{"compound": "CrPt2Ag", "space_group": "P4/mmm", "method": "DFT (LDA)", "magnetization M [μB per atom]": 0.00}
{"compound": "Mn2Fe5Pd3", "space_group": "P2/m", "method": "optB86b-vdW", "remark": "doubtful", "magnetization M [μB per atom]": 0.91}
{"compound": "FeRh4Si2", "space_group": "R-3m", "method": "TPSS", "magnetization M [μB per atom]": 0.58}
{"compound": "Hf4Ta4MnFe7", "space_group": "P-43m", "method": "r2SCAN+SOC", "magnetization M [μB per atom]": 0.21}
{"compound": "scandium iron oxide (Sc3FeO6)", "space_group": "#148", "method": "HLE17", "remark": "not the ground state", "magnetization M [μB per atom]": 0.50}
{"compound": "HfVS3Te", "space_group": "#156", "method": "DFT (PBEsol)", "magnetization M [μB per atom]": 0.19}
{"compound": "TaRuCoGa intermetallic", "space_group": "#216", "system": "+2% biaxial strain in the (111) plane, other dimensions held", "method": "DFT (PBEsol)", "magnetization M [μB per atom]": 0.25}
{"compound": "MnRh3Ga2 intermetallic", "space_group": "#164", "system": "spins parallel", "method": "DFT (PBEsol)", "magnetization M [μB per atom]": 0.73}
{"compound": "CeZrSbO6", "space_group": "#149", "method": "TASK", "magnetization M [μB per atom]": 0.11}
{"compound": "Ca4Co3Ir3Pb2 intermetallic", "space_group": "#166", "system": "+3% biaxial strain in the (0001) plane", "method": "TASK", "magnetization M [μB per atom]": 0.38}
{"compound": "EuMg5", "space_group": "P6/mmm", "method": "LDA+U+SOC", "magnetization M [μB per atom]": 1.20}
{"compound": "FeGaIn intermetallic", "space_group": "#47", "system": "spins alternating (100) planes", "method": "DFT (PBEsol)", "magnetization M [μB per atom]": 0.00}
{"compound": "CuCr2Se4", "space_group": "Fd-3m", "system": "-0.75% uniaxial strain along [111]", "method": "DFT (PBEsol)", "magnetization M [μB per atom]": 0.74, "measured": "unstrained CuCr2Se4 (normal spinel, Fd-3m): saturation moment per atom = 0.706 μB"}
{"compound": "Sr2CrO3H", "space_group": "Immm", "method": "rMS-RPBEl", "remark": "not the ground state", "magnetization M [μB per atom]": 0.43}
{"compound": "magnesium zinc vanadium oxide (Mg3ZnV2O8)", "space_group": "#166", "system": "-2.4% uniaxial strain along [0001]", "method": "DFT (r2SCAN)", "magnetization M [μB per atom]": 0.14}
{"compound": "RhC4N2H4Br2", "space_group": "Cmmm", "method": "rVV10", "magnetization M [μB per atom]": 0.07}